DFT results

## C in Fd-3m, Mg on C's site next to interstitial H, charge 0, spin 1/2, about Cs symmetry, nucleus: C with 4 C at 1.46 to 1.56 Å, 1.46 Å from the atom with the most spin, mean of 2 alike
DD-PBE0 on HSE06 geometries results
¹³C isotropic hyperfine parameter a_iso: -10.9 MHz
anisotropic ¹³C HFC A_aniso (A∥ = A_iso + 2A_aniso): 1.41 MHz
atomic spin population (Voronoi partitioning): 0.002 electrons

## 4H-silicon carbide, gallium–gallium complex (Ga_{Si}–Ga_{Si}), 4H polytype, charge -1, spin 1/2, on the hexagonal site of Si and the hexagonal site of Si, about Cs symmetry, nucleus: C with 3 Si at 1.85 to 1.87 Å and 1 Ga at 2.03 Å, 3.14 Å from the atom with the most spin, mean of 2 alike
PBEsol on HSE06 geometries results
¹³C isotropic hyperfine parameter a_iso: 11.9 MHz
anisotropic ¹³C HFC A_aniso (A∥ = A_iso + 2A_aniso): 10.2 MHz
atomic spin population (Voronoi partitioning): 0.103 electrons

## HfO2 (hafnium oxide) in Pca21, carbon–vacancy complex (C_{O}–V_{O}), charge +3, spin 1/2, on the O site with 3 Hf at a mean 2.10 Å and the O site with 4 Hf at a mean 2.18 Å, about C1 symmetry, nucleus: C with 1 O at 1.40 Å and 3 Hf at 2.20 to 2.50 Å, part of the defect and with the most spin
r²SCAN on HSE06 geometries results
remark: the electron may be partly the host's own; in a test radical the isotropic part was over 25% off the all-electron value
¹³C isotropic hyperfine parameter a_iso: 122 MHz
anisotropic ¹³C HFC A_aniso (A∥ = A_iso + 2A_aniso): 64.2 MHz

## A-lanthanum oxide, carbon-on-oxygen substitution (C_{O}), charge 0, spin 1, on the O site with 6 La at a mean 2.73 Å, about C2h symmetry, nucleus: C with 6 La at 2.79 to 2.80 Å and 6 O at 3.13 to 3.20 Å, part of the defect and with the most spin
DD-PBE0 on HSE06 geometries results
¹³C isotropic hyperfine parameter a_iso: 10.8 MHz
anisotropic ¹³C HFC A_aniso (A∥ = A_iso + 2A_aniso): -30.8 MHz
atomic spin population (Voronoi partitioning): 1.607 electrons

## sapphire (alumina), carbon–calcium complex (C_{Al}–Ca_{Al}), charge +1, spin 1/2, about C1 symmetry, nucleus: C with 3 O at 1.28 to 1.30 Å, part of the defect, 2.71 Å from the atom with the most spin
HSE06 results
remark: a lower, rearranged state exists
¹³C isotropic hyperfine parameter a_iso: 0.08 MHz
anisotropic ¹³C HFC A_aniso (A∥ = A_iso + 2A_aniso): 0.75 MHz
atomic spin population (Voronoi partitioning): -0.001 electrons

## BN (boron nitride) in F-43m, carbon–magnesium complex (C_{B}–Mg_{B}), charge -1, spin 1/2, about C1 symmetry, nucleus: C with 3 N at 1.40 to 1.48 Å, part of the defect and with the most spin
HSE06 results
remark: this charge is never the stable one
¹³C isotropic hyperfine parameter a_iso: 238 MHz
anisotropic ¹³C HFC A_aniso (A∥ = A_iso + 2A_aniso): 72.3 MHz
atomic spin population (Voronoi partitioning): 0.563 electrons
Ns↑ − Ns↓ in the atom's PAW sphere: 0.044 electrons
l = 1 component of the spin population in the atom's PAW sphere: 0.377 electrons

## monoclinic zirconia, carbon–nitrogen complex (C_{O}–N_{O}), charge +2, spin 1/2, on the O site with 3 Zr at a mean 2.09 Å and the O site with 3 Zr at a mean 2.09 Å, about C1 symmetry, nucleus: C with 1 N at 1.23 Å and 2 Zr at 2.29 to 2.41 Å, part of the defect and with the most spin
HSE06 results
¹³C isotropic hyperfine parameter a_iso: 16.8 MHz
anisotropic ¹³C HFC A_aniso (A∥ = A_iso + 2A_aniso): 36.7 MHz
atomic spin population (Voronoi partitioning): 0.383 electrons
Ns↑ − Ns↓ in the atom's PAW sphere: 0.008 electrons
l = 1 component of the spin population in the atom's PAW sphere: 0.180 electrons